DFT results

KAgYBr₆ [C2]; r2SCAN+rVV10 shifted to the HSE06 gap; computed absorption onset relative to the band gap 0.11 eV; threshold energy for direct absorption of 10 per micrometer 1.29 eV; α_dir(589 nm) 14 per μm; ideal solar cell efficiency for a 0.5 μm thick absorber with direct absorption only 25.6 %
Ba₂BiFeS₅ [Pnma]; r2SCAN+rVV10 shifted to the HSE06 gap; computed absorption onset relative to the band gap 0.24 eV; threshold energy for direct absorption of 10 per micrometer 2.71 eV; α_dir(589 nm) 0.00 per μm; ideal solar cell efficiency for a 0.5 μm thick absorber with direct absorption only 13.1 %
Ca2TiWO6 [P21/c]; r2SCAN+U shifted to the HSE06 gap; computed absorption onset relative to the band gap 0.64 eV; threshold energy for direct absorption of 10 per micrometer 1.35 eV; ideal solar cell efficiency for a 0.5 μm thick absorber with direct absorption only 10.5 %
Rb₃Dy₃TeS₈ [R-3m]; r2SCAN+rVV10 shifted to the HSE06 gap (remark: 4f levels left out); computed absorption onset relative to the band gap 0.17 eV; threshold energy for direct absorption of 10 per micrometer 2.70 eV; α_dir(589 nm) 0.00 per μm; ideal solar cell efficiency for a 0.5 μm thick absorber with direct absorption only 9.1 %